Calculated properties

compound & space group & functional & calculated bandgap [eV] \\
\hline
MgAu4Sb2 & P42/mnm & PBEsol & 0.00 \\